| Formula | Symmetry | System | Functional | Remark | Result |
|---|---|---|---|---|---|
| adsorbed MoF$_6$ + adsorbed Si → adsorbed MoF$_5$ + adsorbed SiF on Si-terminated Mo$_5$Si$_3$(110) | - | - | harmonic transition-state theory on RPBE//rev-vdW-DF2 | the saddle is only one stage's, and another may be higher; DFT didn't follow the whole path | 200 °C forward rate constant per site at unit coverages, log10(k/s⁻¹) 5.2; 300 °C forward rate constant per site at unit coverages, log10(k/s⁻¹) 6.6; 400 °C forward rate constant per site at unit coverages, log10(k/s⁻¹) 7.6; log10 k$_b$ (s⁻¹ per site, unit coverages) at 300 °C -3.4 |
| glassy Hf$_2$Si$_2$O$_5$N$_2$ | - | reaction Hf-N + NH3 → Hf-NH2 + H-N of one molecule with one Hf-N bond, one site selected for low TS energy, d(Hf–N) = 2.06 Å, attacked Hf with 3 O and 2 N neighbors, leaving N with 4 Hf, ∠Hf–N–Hf = 94°, 103°, 136° from the attacked bond | PBE0-D3(BJ) on r²SCAN+rVV10 geometries | the same calculation in r2SCAN+rVV10 missed its lab check on reaction energies; a learned potential made the glass; other bonds change too; the search is unsure in glasses with a metal; the attacked bond doesn't fully break | reaction energy ΔE referenced to the isolated molecule and the bare glass, negative if favorable -0.69 eV |
| amorphous In-Ga-Zn oxide (In:Ga:Zn = 2:1:1) | - | Ga atom (bonded to 5 O; 2.44 Å from the defect) at an O vacancy holding two H (charge +2; as one H on metal and a hydroxyl; the missing O was bonded to 4 In; nearest metals In at 2.0 Å, In at 2.3 Å, In at 2.4 Å, In at 2.7 Å and In at 3.6 Å) | DFT-r2SCAN | such values missed their lab check; a learned potential made the glass | ⁷¹Ga quadrupolar coupling constant C_Q 18.1 MHz; asymmetry η$_Q$ of the quadrupole coupling tensor 0.67 |
| diamond cubic Si | Fd-3m | Ir on Si's site, charge 0, spin 1/2, about C3v symmetry, nucleus: Si with 4 Si at 2.35 to 2.36 Å, 3.95 Å from the atom with the most spin, mean of 3 alike | DFT-HSE06 | the isotropic part lacks core polarization | ²⁹Si A-tensor principal component of least magnitude -34.4 MHz; ²⁹Si principal hyperfine coupling constant (intermediate in magnitude) -35.6 MHz; largest-magnitude principal component of A(²⁹Si) -51.6 MHz |
| elementary step Ta(C$_2$H$_4$)Br$_4$* + * → TaBr$_4$* + C$_2$H$_4$* on Al-terminated Al$_3$Ta(110) | - | - | rev-vdW-DF2 | this method missed its lab check | forward activation barrier from the adsorbed reactant 0.66 eV |
| amorphous SiO$_2$ film surface with an areal OH density of 4.1/nm² | - | full inhibitor layer of CF3C2H4SH (bound by CF3C2H4SH + OH* → C3H4SF3* + H2O), grafting density 3.4 molecules/nm², 1.45 nm² simulation cell | rev-vdW-DF2//r²SCAN+rVV10 | r2SCAN+rVV10 missed its lab check on layers' densities and losses; one patch of a glass that a learned potential made; the full layer is unfavourable at 200 °C and 100 Pa; the slab has a lower form; this layer may not form | average reaction energy per molecule 0.39 eV; reaction energy of re-inserting the least stable molecule into the layer 0.46 eV |
| clean GaN(000-1)-(2×2) surface with Ga adatoms | - | neutral Al atom on Ga's site, 1.05 nm² slab cell | RPBE//r²SCAN+rVV10 | r2SCAN+rVV10 missed its lab check | segregation energy from the sixth atomic layer to an adatom's place (negative if favourable) 0.45 eV; E(layer 2) − E(layer 6) -0.01 eV; segregation energy from the sixth to the fourth atomic layer, negative if favourable -0.02 eV |
| loss of one H atom from adsorbed AlHBr to the Mo(110) surface, leaving AlBr* and H* | - | - | r²SCAN+rVV10//rev-vdW-DF2 | this method puts whole depositions too far uphill; a bond is so stretched that an adsorbate may be little more than its pieces | reaction energy for separately adsorbed reactants and products -0.27 eV |
| wurtzite AlN with Lu on 8.33% of the cation sites | - | stress-free, one quasi-random Al44Lu4N48 cell, single domain | DFT-PBEsol | not checked against measurements | piezoelectric stress constant e33 1.78 C/m²; piezoelectric stress constant e31 -0.68 C/m²; piezoelectric stress constant e15 -0.33 C/m²; effective e$_{31}$ of a clamped film -1.36 C/m² |
| Ge(110) covered with hydrogen except at the reacting site | - | band of the Ge-H stretch of GeH bonded to three Ge (3 modes per cell) at the reacting site after the step H2S(g) → SH* + H* (at two bonded surface atoms (bare Ge and bare Ge)), lateral cell size 1.4 nm² | DFT-PBEsol | the product may have lower forms | intensity-weighted band center in the harmonic approximation 1993 cm⁻¹ |
| free-standing (100) slab of monoclinic (P21/c) HfO$_2$ with 6 cation layers | - | H$_2$O adsorbed on both faces, 3 per 27 Å² on each | r²SCAN+rVV10 | not checked against measurements; some molecules are loosely bound and turn easily; sensitive to the arrangement of H | average net cation charge from Bader analysis in cation layer 1, counted from the termination with the higher vacuum level 2.66 e; average net cation charge from Bader analysis in cation layer 2, counted from the termination with the higher vacuum level 2.66 e; average net cation charge from Bader analysis in cation layer 3, counted from the termination with the higher vacuum level 2.65 e; average net cation charge from Bader analysis in cation layer 4, counted from the termination with the higher vacuum level 2.65 e; average net cation charge from Bader analysis in cation layer 5, counted from the termination with the higher vacuum level 2.66 e; average net cation charge from Bader analysis in cation layer 6, counted from the termination with the higher vacuum level 2.66 e |
| pristine rhodium (111) substrate | - | surface Rh atom (bonded to 9 Rh, and to P of the adsorbate; 0.2 Å above the adsorbate-free surface's top heavy atom) beside intact adsorbed PH3, coverage = 1.01/nm2 | PBEsol ΔSCF on r²SCAN+rVV10 geometries | its lab check passed, but had no case like this; at best metastable, as a reacted form is lower | Rh 3d5/2 binding energy (referenced to the Fermi level, calibrated to one measured line) 307.23 eV; E$_B$(Rh 3d5/2) − E$_B$(substrate Rh 3d5/2) 0.01 eV |